Calculated properties

Q: What does DD-PBE0 on HSE06 geometries give for a sulfur substitutional in diamond cubic Si (#227) (charge +1, spin 1/2, about Td symmetry, nucleus: Si with 4 Si at 2.35 to 2.36 Å, 3.86 Å from the atom with the most spin, mean of 12 alike) (remark: the isotropic part lacks core polarization)?
A: The isotropic ²⁹Si hyperfine coupling a is -3.43 MHz and the axial ²⁹Si hyperfine coupling b (A∥ = a + 2b) is -0.43 MHz.